Simulation summary

CaSr4B3N6 (Im-3m) / r2SCAN meta-GGA / average Bader charge of Sr 1.49 e / average Bader charge of Ca 1.46 e / average Bader charge of B 2.07 e / average Bader charge of N -2.27 e
Cu2Rb2GeCl6 (C2/m) / r2SCAN+rVV10 / average Bader charge of Rb 0.88 e / average Bader charge of Cu 0.59 e / average Bader charge of Ge 1.17 e / average Bader charge of Cl -0.69 e